First-principles data

Compound  System  Functional  Remark  Result
Ti-substituted Pbca HfO$_2$ (antipolar orthorhombic), Ti/(all cations) = 25%  σ = 0, single SQS configuration, Hf$_{24}$Ti$_8$O$_{64}$  HSE06 on r2SCAN+rVV10 geometries  not checked against measurements  computed band gap (counting any defect levels) 4.22 eV
Ga-doped layered hexagonal AlN (83.3% of cation sites, layers held flat)  σ = 0, single SQS configuration, Ga$_{40}$Al$_8$N$_{48}$  HSE06 on r2SCAN+rVV10 geometries  this method missed its lab check  computed band gap (counting any defect levels) 3.01 eV
monoclinic (P21/c) HfO2 with Zr on 25% of the cation sites  stress-free, one quasi-random Hf24Zr8O64 cell  HSE06  -  computed band gap (counting any defect levels) 5.54 eV
NaNbO$_3$ crystallized as a defect pyrochlore  stress-free, space group Fd-3m  HSE06 on r2SCAN+rVV10 geometries  not checked against measurements; the defect-pyrochlore cell is probably only metastable; the defect-pyrochlore cell's phonons weren't tested  computed band gap 4.14 eV
antipolar orthorhombic (Pbca) Hf0.5Zr0.5O2 with Ce on 6.25% of the cation sites  clamped to the polar phase's (001) plane at -3% biaxial strain, in its own lowest orientation, one quasi-random Hf15Zr15Ce2O64 cell  HSE06 on r2SCAN+rVV10 geometries  not checked against measurements  computed band gap (counting any defect levels) 4.24 eV
monoclinic (P21/c) Hf0.5Zr0.5O2 with Sn on 6.25% of the cation sites  stress-free, one quasi-random Hf15Zr15Sn2O64 cell  HSE06  not checked against measurements  computed band gap (counting any defect levels) 5.24 eV
Y/Si co-doped ZrO$_2$ (6.25/3.12 cat.%, antipolar o-phase, Pbca) with 1.56% of its O sites vacant for charge balance  σ = 0, single SQS configuration, Zr$_{29}$Y$_2$SiO$_{63}$  r²SCAN  not checked against measurements  computed band gap (counting any defect levels) 4.25 eV
wurtzite AlN alloyed with Sc at 27.1% of the cation sites  film orientation (0001), 0% biaxial strain, Al$_{35}$Sc$_{13}$N$_{48}$ simulation cell, one quasi-random structure  LDA  the same calculation in HSE06 missed its lab check  computed band gap (counting any defect levels) 3.38 eV
anti-aligned HfSe$_2$ bilayer in the AbC AcB registry  ε$_{biaxial}$ = -4%, registry given bottom first, anions in caps  optB86b-vdW  not checked against measurements; rough, as the gap is nearly or fully closed; a negative gap means that bands overlap  computed band gap -0.15 eV
Sc-doped tetragonal (P42/nmc) Hf$_{0.5}$Zr$_{0.5}$O$_2$ with Sc on 12.5% of cation sites and compensating vacancies on 3.12% of O sites  polar-phase (001) in-plane lattice, ε$_∥$ = -2%, this phase in its lowest-energy epitaxial orientation, single quasirandom Hf$_{14}$Zr$_{14}$Sc$_4$O$_{62}$ supercell  LDA  not checked against measurements  computed band gap (counting any defect levels) 3.98 eV
Ti-substituted Pca2₁ Hf$_{0.5}$Zr$_{0.5}$O$_2$, 6.25% of cation sites  (111) film with ε$_{xx}$ = ε$_{yy}$ = -2% in the film plane, one Hf$_{15}$Zr$_{15}$Ti$_2$O$_{64}$ SQS supercell, all polar units switched together via the tetragonal phase  HSE06 on r2SCAN+rVV10 geometries  -  computed band gap (at the transition state) 4.70 eV
Ti-substituted Pca2₁ ZrO$_2$, 6.25% of cation sites  (111) film with ε$_{xx}$ = ε$_{yy}$ = +2% in the film plane, one Zr$_{30}$Ti$_2$O$_{64}$ SQS supercell, all polar units switched together via the tetragonal phase  HSE06 on r2SCAN+rVV10 geometries  -  computed band gap (at the transition state) 4.81 eV